DFT results

Compound  Space group  Case  Theory  Remark  Result
Ag4Al7Ca3  P-1, no. 2  neutral antisite silver on the aluminum sublattice (Ag_Al) (6-fold site), supercell of 28 atoms  r2SCAN meta-GGA  -  mean outward shift of the defect site's first shell of neighbours 0.052 Å; largest shift of a host atom 0.100 Å
MgY3Zn4  R-3m, no. 166  neutral antisite yttrium on the magnesium sublattice (Y_Mg), supercell of 32 atoms  r2SCAN meta-GGA  -  mean outward shift of the defect site's first shell of neighbours 0.048 Å; largest shift of a host atom 0.069 Å
Pt3Sn  P63/mmc, no. 194  (10-10) surface plane, d_slab = 9.8 Å  MS-PBEl  -  work function 4.6 eV
AlGa2In3N6  P2, no. 3  phosphorus replacing nitrogen (P_N) (next to 2 Ga and 2 In), 1 out of 12  LAK  doubtful: it includes the strain energy of another functional's geometry  substitution energy 1.5 eV